First-principles data

At the DFT-r2SCAN level, A15 Nb3Ge in Pm-3n (+1% biaxial strain in the (110) plane) shows a DOS near E$_{F}$ (about ±0.2 eV) of 1.204 states/eV per atom, a strain energy per atom of 1.472 meV atom⁻¹ and a mean in-plane stress (negative in compression) of 2.176 GPa.